Calculated properties

compound & symmetry & functional & mean Bader charge (Ba) [e] & mean Bader charge (Rh) [e] & mean Bader charge (Al) [e] \\
\hline
BaRh$_2$Al$_5$ intermetallic & Immm & r²SCAN & 1.19 & -3.94 & 1.34 \\